Computed values

Crystal; Space group; Theory; Free-carrier plasma frequency [eV]; rms electron group velocity at E_F [×10⁵ m/s]; ρ_0 × λ [×10⁻¹⁶ Ω m²]; ω_p,min [eV]; max. plasma freq. [eV]; ρ × λ (best axis) [×10⁻¹⁶ Ω m²]
NaAg2ZnF6; P21/c; r²SCAN; 0.71; 1.25; 131; 0.20; 1.14; 51.7
orthorhombic CoNi; No. 59; r²SCAN; 6.82; 4.51; 6.61; 6.23; 7.34; 5.75
monoclinic LaVOTe2; No. 12; r²SCAN; 1.21; 1.72; 86.2; 0.36; 1.47; 54.8
La3PdIn5; P-62m; r²SCAN; 2.11; 3.36; 40.4; 2.04; 2.15; 37.6